DFT results

At the PBE+D3(BJ) level, a nanosheet of berndtite (S2Sn) in P-3m1, no. 164 (4-layer stack) shows an average distance from each atom to its closest neighbor of 2.580 Å, a z_max − z_min of the atomic positions of 20.42 Å and an average spacing between neighboring layers of 5.820 Å.
At the r²SCAN level, the (101) surface of B2C2Y in P4/mbm, no. 127 (8.8 Å slab) (remark: doubtful: it includes the strain energy of another functional's geometry) shows a surface energy σ of 1.97 J/m^2.
According to HSEsol, the (11-20) surface of HgSnNP in P3m1 (7.9 Å film) has a theoretical bandgap energy of 1.27 eV.
Experiment gives WTe2 (Pmn21) a formation enthalpy of -38 kJ/mol (single crystal, 298.15 K, fluorine combustion calorimetry). According to PET-MAD-S 1.6 (machine-learned potential), WTe2 in Pmn21 (remark: doubtful: it includes the strain energy of another functional's geometry) has a formation energy from the elements of -0.09 eV per atom.
At the PBE+D3(BJ) level, a nanosheet of 3R-MoSSe in R3m, no. 160 (1L) (remark: doubtful) shows a conduction band minimum below the vacuum level of 4.35 eV.
According to optB86b-vdW, CSi in Ama2, no. 40 has a density of states N(E) averaged over approximately E_F ± 0.2 eV of 0.191 states/eV per atom.
At the DFT-LDA level, the (100) surface of Ge3Si in C2/m (19.5 Å film, hydrogen-capped) (remark: doubtful: it includes the strain energy of another functional's geometry) shows an excess energy per unit surface area vs. the bulk and free H2 molecules of 0.284 J/m^2.
According to GGA-PBEsol, the (11-20) surface of Mg3SSeTe in P3m1, no. 156 (6.4 Å slab) has a theoretical smallest direct gap of 2.373 eV.
At the GGA-PBEsol level, the (010) surface of HfN4NbTi2 in C2/m, no. 12 (7.6 Å slab) shows a surface energy σ of 2.94 J/m^2.
At the RPBE level, an In-on-Zn substitution (In(Zn)) in BeSe2Zn in I-42d, no. 122 (1/8 substitution) (remark: doubtful) shows a net μ_spin per cell of 0.110 Bohr magnetons and a largest local spin magnetic moment μ_spin of 0.022 Bohr magnetons.
According to GGA-PBE, CrNNb in P4/nmm, no. 129 (-1.2% biaxial strain in the (001) plane) has a density of states N(E) averaged over approximately E_F ± 0.4 eV of 0.372 states/eV per atom.
At the GGA-PBEsol level, the (10-10) surface of Au2CuSn3 in P-3m1 (3.7 Å film) shows a vacuum work function of 4.44 eV.
At the GGA-PBE level, Hg5Se2Te3 in C2 shows a lattice parameter a of 14.53 Å, a b of 6.513 Å, a cell length c of 10.27 Å, a theoretical density of 7.455 g/cm³, an average distance from each atom to its closest neighbor of 2.769 Å and an angle between the a and c axes of the conventional cell of 135.0 °.
At the PW91 level, the (110) surface of TiRuO4 in I41md (4.6 Å film) shows a conduction band minimum below the vacuum level of 6.31 eV.
According to PBE+D3, Al3InAs4 in P-43m has a volume of 24.8 Å³ per atom.
According to HSE06@PBE, Al5InN6 in P31m has a theoretical smallest direct gap of 4.177 eV.